First-principles data

CuTiRuO6 (copper titanium ruthenium oxide) [Cmmm] / r²SCAN / theoretical bandgap energy 0.00 eV
NaZr8Al2Sn4N4 [Pm] / r²SCAN / bulk modulus K 77 GPa
Tc6C2N [P-62m] / r²SCAN / formation energy from the elements -0.14 eV/atom
Hf5Ge3Si [P6_3/mcm] / r²SCAN / bulk modulus K 141 GPa